* C16H13N3O5 (P21): r2SCAN+rVV10 a-axis hole effective mass 1.6 m0
* BSSe (P-1): r2SCAN+rVV10 shifted to the HSE06 gap refractive index n (λ → ∞) 2.25, ion-clamped dielectric constant 5.05, index of refraction at 589 nm 2.39, Δn(λ → ∞) 0.723, birefringence value (Δn) at λ = 589 nm 0.891, Abbe number V_d 9.8
* NbPd3Pt4 (I4/mmm): DFT-r2SCAN Nb–Pt nearest-neighbor distance 2.75 Å, Pd–Pt nearest-neighbor distance 2.75 Å, nearest-neighbour Pd–Pd distance 2.79 Å
* CaY5 (P-62m): DFT-r2SCAN E_form 0.04 eV per atom
* BiMg2FeO6 (R3): r2SCAN+U O 2p PDOS per atom integrated over occupied states 5.2, occupied O 2p band center relative to the valence band maximum -2.24 eV
* WMo (C2/m): DFT-r2SCAN average Bader charge of W -0.08 e, average Bader charge of Mo 0.08 e
* C20H20AgF6N4P (I-4): r2SCAN+rVV10 average Bader charge of Ag 0.61 e, average Bader charge of C 0.19 e, average Bader charge of P 4.00 e, average Bader charge of N -1.31 e, average Bader charge of H 0.09 e, average Bader charge of F -0.83 e
* NaAgNpCl6 (P-31c): r2SCAN+rVV10 shifted to the HSE06 gap refractive index n (λ → ∞) 1.85, ion-clamped dielectric constant 3.44, index of refraction at 589 nm 1.91, Δn(λ → ∞) 0.008, birefringence value (Δn) at λ = 589 nm 0.006, Abbe number V_d 17
* P2Pd7Te2Zn (I4/mmm): DFT-r2SCAN Pd–P nearest-neighbor distance 2.31 Å, Pd–Te nearest-neighbor distance 2.73 Å, Pd–Zn nearest-neighbor distance 2.77 Å
* ScTaB4 (P6/mmm): DFT-r2SCAN cell volume per atom 9.4 Å³/atom
* KRhTe2 (R-3m): r2SCAN shifted to the HSE06 gap + spin-orbit coupling refractive index n (λ → ∞) 3.55, ion-clamped dielectric constant 12.6, index of refraction at 589 nm 3.99, Δn(λ → ∞) 0.848, birefringence value (Δn) at λ = 589 nm 1.472, energy at which direct absorption first reaches 1 per micrometre 1.23 eV
* As2CaCoRu (I-4m2): DFT-r2SCAN bulk resistivity times mean free path along the axis where the product is largest 17.5 ×10⁻¹⁶ Ω m²